{"formula": "pristine Cu(111) compared to a-HfO2 with a surface OH density of 6.7 per nm²", "case": "initial uptake of (cyclopentadienyl)tris(dimethylamido)hafnium after the inhibitor iodoethane (100 Pa; a full layer wherever it stays), precursor at 10 Pa", "xc": "transition-state theory on rev-vdW-DF2//r²SCAN+rVV10 (no better than guessing on published processes)", "remark": "this method missed its lab check on sticking probabilities; first steps on ideal surfaces, not a film's selectivity; one patch of a glass that a learned potential made; this approach missed its lab check on selectivity; uptake on HfO2 is rough", "log10 of the uptake rate ratio of Cu(111) to HfO2 at 150 °C": -1.6, "log10 of the uptake rate ratio of Cu(111) to HfO2 at 250 °C": -2.5, "log10 of the uptake rate ratio of Cu(111) to HfO2 at 350 °C": -2.8}